Vanadium replacing Zr in monoclinic O2Zr (space group P2_1/c, no. 14) (charge 0, spin 1/2, about C1 symmetry, nucleus: Zr with 7 O at 2.04 to 2.29 Å, 3.15 Å from the atom with the most spin) was studied in r²SCAN on HSE06 geometries (remark: not checked against measurements), where its quadrupolar coupling constant of ⁹¹Zr equals -23.4 MHz.